DFT (PBEsol) predicts that a (001)-oriented B20-type manganese monogermanide surface (9.4 Å film) has an E_surf of 1.65 J m-2.
DFT (PBE) gives the (111) facet of cuprite (copper(I) oxide) (10.0 Å film) an E_surf of 0.75 J m-2.
DFT-LDA predicts that C2 Ti1 V1 (R3̄m, No. 166) has a D(E) averaged from about 0.2 eV below to about 0.2 eV above E_F of 0.415 states/eV per atom and a Fermi velocity averaged over the Fermi surface of 4.108 10⁵ m/s.
vdW-DF2 gives a (112̄0)-oriented Cd1 Mn1 Te2 surface (R3m, No. 160) (6.9 Å film) (remark: not the ground state) a magnetic moment of 1.25 μ_B/atom.
HSE06@PBE predicts that a (112̄0)-oriented Pb2 Se1 Sn1 Te2 surface (P3̄m1, No. 164) (8.9 Å film) has a conduction band minimum below the vacuum level of 3.65 eV.
SevenNet-0 (machine-learned potential) gives C1 Ge1 Si3 (Cm, No. 8) a cell volume per atom of 16.3 A^3/atom.
HSE06@PBE gives a (112̄0)-oriented As1 Cd2 Mg1 P1 surface (P3m1, No. 156) (4.2 Å film) a calculated band-gap energy of 1.51 eV.
In experiments on Ge (Fd-3m), the bulk modulus is 75 GPa (diamond, single crystal, adiabatic). DFT-LDA predicts that germanium (Ge) has a K_0 of 69 GPa.
PET-MAD-S 1.6 (machine-learned potential) gives a (100)-oriented Al1 B1 P2 surface (C2/m, No. 12) (5.9 Å film) an E_surf of 0.69 J m-2.
revPBE gives a (100)-oriented Ir1 Sb1 Te1 surface (Pca2₁, No. 29) (9.6 Å film) an IP of 4.70 eV.
RPBE predicts that a (001)-oriented Ge1 Pd1 Pt1 Si1 surface (P2₁/m, No. 11) (18.2 Å film) has a calculated band-gap energy of 0.00 eV.
r2SCAN meta-GGA predicts that the neutral point defect V_As (next to 6 Ir and 3 Sc) in As1 Ir1 Sc1 (P31m, No. 157) (27-atom cell, from the pure elements) (remark: doubtful: it includes the strain energy of another functional's geometry) has an energy of formation of 0.20 eV.
PW91 predicts that a (110)-oriented gamma-cuprous bromide surface (15.8 Å film) (remark: doubtful: the cells may differ in a second way, such as a distortion that only some of them made, so their differences needn't come from the stated change) has a conduction band minimum below the vacuum level of 4.18 eV.
rev-vdW-DF2 predicts that a neutral Se vacancy (next to 3 Nb) in NbWSe4 (P-6m2) (24-atom cell, from the pure elements) (remark: doubtful: it includes the strain energy of another functional's geometry) has an energy of formation of 2.44 eV.
DFT (PBEsol) predicts that a (112̄0)-oriented Li1 Ni1 O1 S1 surface (R3m, No. 160) (4.6 Å film) has an E_vac − E_F of 4.81 eV.
DFT-LDA gives Ag5 Co2 Pd2 Sn3 (P3m1, No. 156) (remark: doubtful: it includes the strain energy of another functional's geometry) a formation energy of -0.01 eV/atom.
DFT (PBEsol) gives Al3 B2 N8 Sc3 (Pm, No. 6) a formation energy of -1.25 eV/atom.
DFT (PBEsol) gives the point defect Sb_Ge in Ge1 N4 Si2 (P2₁/m, No. 11) (1 in 4) (remark: doubtful) a ΔV/V (per-atom volumes) of 3.626 %.
DFT (PBE) predicts that a (101̄0)-oriented C14 HfAl₂ surface (4.5 Å film) has an avg. NN distance r_NN of 2.714 Å, a distance between the top and bottom atomic planes of the slab of 3.363 Å and a shortest interatomic distance of 2.520 Å.
r2SCAN meta-GGA predicts that a (110) slab of Au2 Ca1 Cd1 (about 7 Å thick) (remark: doubtful) has a D(E) averaged from about 0.2 eV below to about 0.2 eV above E_F of 0.399 states/eV per atom.
DFT (PBE) predicts that half-Heusler lithium zinc arsenide (F4̄3m, No. 216) has an isotropic aggregate V_P of 4.864 km/s, a transverse acoustic velocity v_T in polycrystalline form of 2.960 km/s and a Debye temperature (elastic) of 373.1 K.
DFT (PBEsol) gives a (112̄0)-oriented Ag1 Br1 Ga1 N1 surface (R3m, No. 160) (10.0 Å film) an avg. NN distance r_NN of 2.090 Å, a distance between the top and bottom atomic planes of the slab of 11.76 Å and a shortest interatomic distance of 1.851 Å.
PET-OMAD-S (machine-learned potential) predicts that TaNb2P3 (Cc) has a shear modulus (VRH average) of 98.47 GPa and a Hill-averaged Young's modulus of 250.9 GPa.
HSE06@PBE predicts that a 2D slab of 1T-SnSSe (3 layers) (remark: doubtful) has an IP of 6.83 eV.